r2SCAN+U predicts that orthorhombic LiSrLa3FeO8 in Amm2, No. 38 has a first-neighbor distance r(Fe–O) of 1.82 Å, a first-neighbor distance r(Li–O) of 1.95 Å, a first-neighbor distance r(La–O) of 2.32 Å and a first-neighbor distance r(Sr–O) of 2.48 Å.
r2SCAN predicts that monoclinic MgNiIr2 intermetallic in C2/m, No. 12 has a first-neighbor distance r(Ni–Ir) of 2.59 Å and a first-neighbor distance r(Mg–Ir) of 2.66 Å.
r2SCAN+U predicts that monoclinic calcium cobalt rhodium oxide Ca3CoRhO6 in C2/c, No. 15 has a first-neighbor distance r(Rh–O) of 1.97 Å, a first-neighbor distance r(Co–O) of 2.09 Å and a first-neighbor distance r(Ca–O) of 2.31 Å.
r2SCAN predicts that monoclinic potassium copper chloride KCu3Cl6 in C2/m, No. 12 has a first-neighbor distance r(Cu–Cl) of 2.29 Å and a first-neighbor distance r(K–Cl) of 3.17 Å.
r2SCAN+rVV10 predicts that monoclinic Na2GeSe3 in P21/c, No. 14 has a first-neighbor distance r(Ge–Se) of 2.32 Å and a first-neighbor distance r(Na–Se) of 2.91 Å.
r2SCAN predicts that monoclinic potassium palladium fluoride KPdF5 in C2/c, No. 15 has a first-neighbor distance r(Pd–F) of 1.90 Å and a first-neighbor distance r(K–F) of 2.67 Å.
r2SCAN predicts that orthorhombic zirconium iridium carbide Zr6IrC4 in Cmcm, No. 63 has a first-neighbor distance r(Zr–C) of 2.25 Å and a first-neighbor distance r(Zr–Ir) of 2.62 Å.
r2SCAN+rVV10 gives TaBTe in R-3m a B–B nearest-neighbor distance of 1.92 Å, a first-neighbor distance r(Ta–B) of 2.42 Å and a first-neighbor distance r(Ta–Te) of 2.79 Å.
r2SCAN gives tetragonal europium rhodium phosphide EuRh2P2 in I4/mmm, No. 139 a P–P nearest-neighbor distance of 2.29 Å, a first-neighbor distance r(Rh–P) of 2.41 Å and a first-neighbor distance r(Eu–P) of 3.06 Å.
r2SCAN+rVV10 gives triclinic C14H10O2 in P-1, No. 2 a first-neighbor distance r(C–H) of 1.08 Å, a first-neighbor distance r(C–O) of 1.21 Å and a C–C nearest-neighbor distance of 1.38 Å.
r2SCAN+rVV10 gives cubic cesium protactinium plutonium sulfide Cs4Pa3PuS12 in Im-3m, No. 229 a first-neighbor distance r(Pa–S) of 2.62 Å, a first-neighbor distance r(Pu–S) of 2.62 Å and a first-neighbor distance r(Cs–S) of 3.71 Å.
r2SCAN gives monoclinic La2CoPN in P21/m, No. 11 a first-neighbor distance r(Co–N) of 1.87 Å, a first-neighbor distance r(Co–P) of 2.28 Å and a first-neighbor distance r(La–N) of 2.39 Å.
r2SCAN predicts that tetragonal calcium iron platinum germanide Ca2FePt3Ge4 in P-4m2, No. 115 has a first-neighbor distance r(Fe–Ge) of 2.50 Å, a first-neighbor distance r(Pt–Ge) of 2.50 Å and a first-neighbor distance r(Ca–Ge) of 3.22 Å.
r2SCAN predicts that monoclinic dysprosium aluminum silicide Dy2Al3Si2 in C2/m, No. 12 has a Si–Si nearest-neighbor distance of 2.37 Å, a first-neighbor distance r(Al–Si) of 2.60 Å and a first-neighbor distance r(Dy–Si) of 2.88 Å.
r2SCAN+U gives monoclinic Mn2Ge2O7 in C2/m, No. 12 a first-neighbor distance r(Ge–O) of 1.72 Å and a first-neighbor distance r(Mn–O) of 1.93 Å.
r2SCAN predicts that monoclinic cerium yttrium plutonium sulfide Ce2Y3PuS6 in C2/m, No. 12 has a first-neighbor distance r(Y–S) of 2.75 Å, a first-neighbor distance r(Pu–S) of 2.85 Å and a first-neighbor distance r(Ce–S) of 2.87 Å.
r2SCAN predicts that tetragonal niobium germanide NbGe2 in I4/mmm, No. 139 has a first-neighbor distance r(Nb–Ge) of 2.77 Å.
r2SCAN predicts that tetragonal potassium rhenium hydride K3ReH8 in I-42m, No. 121 has a first-neighbor distance r(Re–H) of 1.70 Å and a first-neighbor distance r(K–H) of 2.61 Å.
r2SCAN+U gives MgNiFe4O8 in R3m a first-neighbor distance r(Fe–O) of 1.90 Å, a first-neighbor distance r(Mg–O) of 1.95 Å and a first-neighbor distance r(Ni–O) of 2.05 Å.
r2SCAN predicts that orthorhombic HfTi2Mn intermetallic in Immm, No. 71 has a first-neighbor distance r(Ti–Mn) of 2.49 Å and a first-neighbor distance r(Hf–Mn) of 2.77 Å.
r2SCAN gives monoclinic sodium neptunium hafnium sulfide Na3Np2HfS6 in C2/m, No. 12 a first-neighbor distance r(Hf–S) of 2.60 Å, a first-neighbor distance r(Np–S) of 2.80 Å and a first-neighbor distance r(Na–S) of 2.83 Å.
r2SCAN gives orthorhombic yttrium indium sulfide Y4In5S13 in Pbam, No. 55 a first-neighbor distance r(In–S) of 2.46 Å and a first-neighbor distance r(Y–S) of 2.76 Å.
r2SCAN gives Ag6RhF8 in R-3m a first-neighbor distance r(Rh–F) of 1.96 Å and a first-neighbor distance r(Ag–F) of 2.38 Å.
r2SCAN predicts that tetragonal Pd2Pt9Au intermetallic in P4/mmm, No. 123 has a first-neighbor distance r(Pd–Pt) of 2.77 Å, a Pt–Pt nearest-neighbor distance of 2.77 Å and a first-neighbor distance r(Pt–Au) of 2.79 Å.
r2SCAN predicts that kappa-phase Hf9Mo4B has a first-neighbor distance r(Hf–B) of 2.53 Å, a Mo–Mo nearest-neighbor distance of 2.68 Å and a first-neighbor distance r(Hf–Mo) of 2.86 Å.
r2SCAN+rVV10 predicts that cubic strontium phosphide Sr4P in Pm-3m, No. 221 has a first-neighbor distance r(Sr–P) of 3.04 Å and a Sr–Sr nearest-neighbor distance of 4.30 Å.
r2SCAN predicts that tetragonal strontium zinc gallium germanide Sr2ZnGa3Ge4 in P-4m2, No. 115 has a first-neighbor distance r(Ga–Ge) of 2.51 Å, a first-neighbor distance r(Zn–Ge) of 2.64 Å and a first-neighbor distance r(Sr–Zn) of 3.39 Å.
r2SCAN gives orthorhombic aluminum titanium vanadium sulfide AlTi2V2S8 in Imm2, No. 44 a first-neighbor distance r(Al–S) of 2.28 Å, a first-neighbor distance r(Ti–S) of 2.31 Å and a first-neighbor distance r(V–S) of 2.36 Å.
r2SCAN+rVV10 predicts that triclinic C15H16N4O in P-1, No. 2 has a first-neighbor distance r(H–N) of 1.03 Å, a first-neighbor distance r(C–H) of 1.08 Å, a first-neighbor distance r(C–O) of 1.24 Å, a first-neighbor distance r(C–N) of 1.31 Å, a N–N nearest-neighbor distance of 1.34 Å and a C–C nearest-neighbor distance of 1.39 Å.
r2SCAN predicts that tetragonal FeCoRh6 intermetallic in P4/mmm, No. 123 has a first-neighbor distance r(Co–Rh) of 2.65 Å, a Rh–Rh nearest-neighbor distance of 2.65 Å and a first-neighbor distance r(Fe–Rh) of 2.66 Å.
r2SCAN+rVV10 predicts that monoclinic C6H2KN3O7 in P21/m, No. 11 has a first-neighbor distance r(C–H) of 1.08 Å, a first-neighbor distance r(C–O) of 1.23 Å, a first-neighbor distance r(O–N) of 1.23 Å, a C–C nearest-neighbor distance of 1.37 Å and a first-neighbor distance r(K–O) of 2.65 Å.
r2SCAN+U predicts that triclinic MgCoFe2Ti3(PO4)6 in P1, No. 1 has a first-neighbor distance r(P–O) of 1.49 Å, a first-neighbor distance r(Ti–O) of 1.88 Å, a first-neighbor distance r(Co–O) of 1.96 Å, a first-neighbor distance r(Fe–O) of 2.06 Å and a first-neighbor distance r(Mg–O) of 2.11 Å.